Computed values

crystal  case  functional  remark  core-level Al 2p binding-energy shift (relative to the perfect crystal) [eV]
rhombohedral perovskite LaAlO$_3$  vanadium at the Al position, charge +2, atom: Al with 6 O at 1.87 to 1.98 Å, 3.8 Å from the defect  HSE06 ΔSCF on r²SCAN geometries  such values missed their lab check, which had only other elements  0.29